{"compound": "In2O3 (Ia-3) with Nb on 6.25% of the In sites (1.9×10²¹ cm⁻³)", "system": "periodic array of neutral dopants, site beside 6 O, at the undoped r2SCAN lattice, site symmetry 2, no spin-orbit coupling", "method": "HSE06 on r2SCAN geometries", "remark": "not checked against measurements; another form is close in energy, and other methods may prefer it", "mean energy of the second-lowest majority-spin Nb d level in the conduction band (above the valence band edge) [eV]": 5.30, "bottom of the second-lowest majority-spin Nb d level in the conduction band (above the valence band edge) [eV]": 5.21, "top of the second-lowest majority-spin Nb d level in the conduction band (above the valence band edge) [eV]": 5.38, "filling of the second-lowest majority-spin Nb d level in the conduction band [%]": 0.0, "share on Nb of the second-lowest majority-spin Nb d level in the conduction band [%]": 65}
{"compound": "heavily niobium-doped ZnO (P63mc, 6.25% of the zinc replaced, 2.6×10²¹ dopant atoms/cm³)", "system": "neutral dopants on a regular lattice, r2SCAN cell of the dopant-free crystal, SOC off", "method": "DFT-r2SCAN", "remark": "not checked against measurements", "mean energy of the second-lowest majority-spin Nb d level in the conduction band (above the valence band edge) [eV]": 4.64, "bottom of the second-lowest majority-spin Nb d level in the conduction band (above the valence band edge) [eV]": 4.17, "top of the second-lowest majority-spin Nb d level in the conduction band (above the valence band edge) [eV]": 5.78, "filling of the second-lowest majority-spin Nb d level in the conduction band [%]": 0.0, "share on Nb of the second-lowest majority-spin Nb d level in the conduction band [%]": 51}
{"compound": "R3m InGaZnO4 with Nb substituted for 6.25% of the Zn atoms (7.7×10²⁰ cm⁻³)", "system": "Ga and Zn on separate crystal planes, periodically arranged neutral dopants, cell fixed to the undoped r2SCAN one, spin-orbit interaction omitted", "method": "DFT-r2SCAN", "remark": "not checked against measurements; dopant states pin the Fermi level, so the carrier count is an estimate", "mean energy of the second-lowest majority-spin Nb d level in the conduction band (above the valence band edge) [eV]": 4.95, "bottom of the second-lowest majority-spin Nb d level in the conduction band (above the valence band edge) [eV]": 4.89, "top of the second-lowest majority-spin Nb d level in the conduction band (above the valence band edge) [eV]": 5.01, "filling of the second-lowest majority-spin Nb d level in the conduction band [%]": 0.0, "share on Nb of the second-lowest majority-spin Nb d level in the conduction band [%]": 55}
{"compound": "rhombohedral InGaZnO4 (R3m) with Nb substituting for 25% of the Ga (3.1×10²¹ dopants per cm³)", "system": "crystalline, separate Ga and Zn layers, periodic dopants (q = 0, site sym. m), undoped r2SCAN cell, w/o SOC", "method": "LAK on r2SCAN geometries", "remark": "not checked against measurements; another form is close in energy, and other methods may prefer it; dopant states pin the Fermi level, so the carrier count is an estimate", "mean energy of the second-lowest majority-spin Nb d level in the conduction band (above the valence band edge) [eV]": 3.83, "bottom of the second-lowest majority-spin Nb d level in the conduction band (above the valence band edge) [eV]": 3.46, "top of the second-lowest majority-spin Nb d level in the conduction band (above the valence band edge) [eV]": 4.03, "filling of the second-lowest majority-spin Nb d level in the conduction band [%]": 34, "share on Nb of the second-lowest majority-spin Nb d level in the conduction band [%]": 62}